Formula  Space group  System  Method  E_m(V_Ca) [eV]
triclinic Ca1 F6 Sn2  No. 2  -  r2SCAN+rVV10 (on a learned potential's structures, which DFT didn't relax again where its forces were small, with any size correction from that potential's own relaxations)  1.04
trigonal Ca1 F6 Pt1  No. 163  ion: Ca, by: vacancy, directions: 1  r2SCAN+rVV10 (on a learned potential's structures, which DFT didn't relax again where its forces were small, with any size correction from that potential's own relaxations)  1.17